Simulation summary

hexagonal WSi$_{2}$P$_{4}$ in No. 194, (0001)-oriented surface by r2SCAN => IP 5.4 eV
α-PbO2-type GeO$_{2}$, (021)-oriented surface by r2SCAN => IP 8.4 eV